{"formula": "Al4Ir2Pt", "sg": "R-3m", "xc": "HSE", "electronic DOS in a window of about ±0.2 eV centered on the Fermi energy [states/eV per atom]": 0.191}
{"formula": "MgRhSi", "sg": "P-62m", "case": "on the lattice of MgRhGa", "xc": "BLYP", "electronic DOS in a window of about ±0.2 eV centered on the Fermi energy [states/eV per atom]": 0.413}
{"formula": "BaCa2Y", "sg": "P4/mmm", "xc": "GGA-PBEsol", "electronic DOS in a window of about ±0.2 eV centered on the Fermi energy [states/eV per atom]": 1.280, "average Fermi velocity [10⁵ m/s]": 1.839, "Hill shear modulus [GPa]": 10.37, "E_Hill [GPa]": 26.24, "C11 [GPa]": 29.73, "C12 [GPa]": 12.34}
{"formula": "GeHf2Nb", "sg": "P4/mmm", "xc": "MS-B86bl", "electronic DOS in a window of about ±0.2 eV centered on the Fermi energy [states/eV per atom]": 0.708, "average Fermi velocity [10⁵ m/s]": 3.696}
{"formula": "Ga3InY4", "sg": "P4/mmm", "xc": "r²SCAN", "electronic DOS in a window of about ±0.2 eV centered on the Fermi energy [states/eV per atom]": 0.425}
{"formula": "InGaPSb", "sg": "R3m", "xc": "r2SCAN+rVV10", "electronic DOS in a window of about ±0.2 eV centered on the Fermi energy [states/eV per atom]": 0.057}
{"formula": "NSc2", "sg": "P63mc", "xc": "DFT-LDA", "electronic DOS in a window of about ±0.2 eV centered on the Fermi energy [states/eV per atom]": 0.858, "Hill shear modulus [GPa]": 57.07, "E_Hill [GPa]": 146.2, "C11 [GPa]": 250.5, "C12 [GPa]": 75.11, "C13 [GPa]": 40.19}
{"formula": "Ga2LaRh3", "sg": "P6/mmm", "xc": "r²SCAN", "remark": "doubtful", "electronic DOS in a window of about ±0.2 eV centered on the Fermi energy [states/eV per atom]": 0.557}
{"formula": "SbTe5", "sg": "P2/m", "case": "+1% biaxial strain in the (001) plane", "xc": "optB86b-vdW", "electronic DOS in a window of about ±0.2 eV centered on the Fermi energy [states/eV per atom]": 0.485}
{"formula": "PtGe (platinum monogermanide)", "sg": "C2/m", "case": "at 2 GPa", "xc": "r²SCAN", "electronic DOS in a window of about ±0.2 eV centered on the Fermi energy [states/eV per atom]": 0.392}
{"formula": "InOSr3", "sg": "Pm-3m", "xc": "HSE", "electronic DOS in a window of about ±0.2 eV centered on the Fermi energy [states/eV per atom]": 0.720, "C11 [GPa]": 30.20, "C12 [GPa]": 46.29, "C44 [GPa]": 36.77}
{"formula": "As2CaLaNi2", "sg": "P-3m1", "xc": "HSE", "electronic DOS in a window of about ±0.2 eV centered on the Fermi energy [states/eV per atom]": 0.222}
{"formula": "CuLa4Ru", "sg": "Cmmm", "case": "on the lattice of La4RuIr", "xc": "r²SCAN", "electronic DOS in a window of about ±0.2 eV centered on the Fermi energy [states/eV per atom]": 1.204, "Drude plasma energy ħω_p averaged over directions [eV]": 2.853, "direction-averaged resistivity scaling figure of merit (ρ0λ) [10⁻¹⁶ Ω m²]": 18.61}
{"formula": "LaNb2Ru3", "sg": "P4/mmm", "case": "+2.4% biaxial strain in the (100) plane", "xc": "r²SCAN", "electronic DOS in a window of about ±0.2 eV centered on the Fermi energy [states/eV per atom]": 0.631, "energy difference ΔE with respect to the unstrained lattice [meV atom⁻¹]": 21.31, "average in-plane stress (tensile positive) [GPa]": 7.533}
{"formula": "GePW2", "sg": "P4mm", "xc": "r²SCAN", "electronic DOS in a window of about ±0.2 eV centered on the Fermi energy [states/eV per atom]": 0.305, "average Fermi velocity [10⁵ m/s]": 5.580}
{"formula": "AlRu5", "sg": "P-62m", "xc": "LDA+SOC", "electronic DOS in a window of about ±0.2 eV centered on the Fermi energy [states/eV per atom]": 1.266}
{"formula": "HfN3Y2", "sg": "P-3m1", "xc": "GGA-PBEsol", "electronic DOS in a window of about ±0.2 eV centered on the Fermi energy [states/eV per atom]": 0.180, "Hill shear modulus [GPa]": 150.8, "E_Hill [GPa]": 363.8, "C11 [GPa]": 399.1, "C12 [GPa]": 102.2, "C13 [GPa]": 114.8}
{"formula": "NbRu3", "sg": "P63/mmc", "case": "on the lattice of VRu3", "xc": "GGA-PBEsol", "electronic DOS in a window of about ±0.2 eV centered on the Fermi energy [states/eV per atom]": 1.207}
{"formula": "NbP2Sb2Ti3", "sg": "P3m1", "xc": "WC", "electronic DOS in a window of about ±0.2 eV centered on the Fermi energy [states/eV per atom]": 0.431}
{"formula": "AsBa2", "sg": "I4/mmm", "case": "+1.5% biaxial strain in the (100) plane", "xc": "HSE", "electronic DOS in a window of about ±0.2 eV centered on the Fermi energy [states/eV per atom]": 0.359, "energy difference ΔE with respect to the unstrained lattice [meV atom⁻¹]": 3.732, "average in-plane stress (tensile positive) [GPa]": 1.062}
{"formula": "SrCaAu2Ga2", "sg": "P-3m1", "case": "+1.5% uniaxial strain along [1-100], other dimensions held", "xc": "LAK", "electronic DOS in a window of about ±0.2 eV centered on the Fermi energy [states/eV per atom]": 0.475}
{"formula": "hexagonal niobium diboride", "case": "+1.6% biaxial strain in the (10-10) plane", "xc": "vdW-DF3-opt2", "electronic DOS in a window of about ±0.2 eV centered on the Fermi energy [states/eV per atom]": 0.362, "average Fermi velocity [10⁵ m/s]": 7.868, "energy difference ΔE with respect to the unstrained lattice [meV atom⁻¹]": 8.862, "average in-plane stress (tensile positive) [GPa]": 9.527}
{"formula": "Hf6TeSe3", "sg": "Amm2", "case": "+1% biaxial strain in the (001) plane", "xc": "HSE06+D3(BJ)", "electronic DOS in a window of about ±0.2 eV centered on the Fermi energy [states/eV per atom]": 0.281, "energy difference ΔE with respect to the unstrained lattice [meV atom⁻¹]": 3.706, "average in-plane stress (tensile positive) [GPa]": 2.800}
{"formula": "BaSr2Zn", "sg": "P4mm", "xc": "WC", "electronic DOS in a window of about ±0.2 eV centered on the Fermi energy [states/eV per atom]": 1.058}